{"formula": "thermal ALD of Ru on Ru(0001) from Ru(EtCp)(dmpd), then chd", "case": "doses: 10 Pa for 2 s then 100 Pa for 10 s, with 5 s purges, chd: 1,3-cyclohexadiene, dmpd: 2,4-dimethylpentadienyl", "xc": "a mean-field microkinetic model on optB88-vdW//rev-vdW-DF2 (worse than guessing on published processes)", "remark": "this model missed its lab check; the model has no sink for the precursor's carbon, so any that stays limits growth; no growth of Ru, with solid C favoured; that may be false, as this functional puts deposition too far uphill", "net Ru growth per cycle (100 °C) [atoms/nm²]": 0.00, "net Ru growth per cycle (300 °C) [atoms/nm²]": 0.012, "net Ru growth per cycle (400 °C) [atoms/nm²]": 0.00}